formula, space group, system, theory, remark, "formation energy relative to the most stable S site in the extreme Ni-rich limit, where a native defect has zero formation energy [eV]", "formation energy relative to the most stable S site in the extreme Si-rich limit, where a native defect has zero formation energy [eV]", ΔEf relative to the most stable S site (midpoint chemical potentials) [eV]
NiSi, Pnma, S on Ni's site, r²SCAN, not checked against measurements, 3.73, 0.00, 1.62